* ZrNbN2 (P4/mmm), +3.6% biaxial strain in the (001) plane, other dimensions held: MACE-MPA-0 (machine-learned potential) lowest optical phonon frequency at Γ (imaginary shown as negative) -37.78 cm⁻¹
* LaY2ScO6 (R3): MACE-MPA-0 (machine-learned potential) lowest optical phonon frequency at Γ (imaginary shown as negative) 124.2 cm⁻¹
* germanium, 2D sheet: PET-OMat-S (machine-learned potential) lowest optical phonon frequency at Γ (imaginary shown as negative) -113.4 cm⁻¹
* α-elemental boron (R-3m), +1.2% shear strain between [1-100] and [0001]: PBEsol lowest optical phonon frequency at Γ (imaginary shown as negative) 489.0 cm⁻¹, ⟨ε_∞⟩ 9.542, n_∞ (orientational average) 3.089 [observed: unstrained B (beta-rhombohedral, R-3m): electronic permittivity = 8.4 (polycrystal, short-wavelength side of the 21 um absorption band); unstrained B (phase not stated): refractive index = 3.27 (at 650 nm)]
* NiAs-type SnCu, -4.5% uniaxial strain along [0001]: PBEsol lowest optical phonon frequency at Γ (imaginary shown as negative) 119.2 cm⁻¹
* moly disulfide, 2D sheet, -0.8% uniaxial strain in its plane, at right angles to a shortest lattice vector: GFN1-xTB (tight binding) lowest optical phonon frequency at Γ (imaginary shown as negative) 241.8 cm⁻¹
* GeSe, sheet, +1% biaxial strain in its plane: PET-OMAD-S (machine-learned potential) lowest optical phonon frequency at Γ (imaginary shown as negative) 73.53 cm⁻¹
* CuAu-ordered Ga2PAs (P-4m2), -3% biaxial strain in the (001) plane: SevenNet-0 (machine-learned potential) lowest optical phonon frequency at Γ (imaginary shown as negative) 98.52 cm⁻¹